Computed values

compound & space group & theory & remark & E_form [eV per atom] \\
\hline
GeIn3SbSe7 & P3m1, trigonal & rSCAN & doubtful: it includes the strain energy of another functional's geometry & -0.5 \\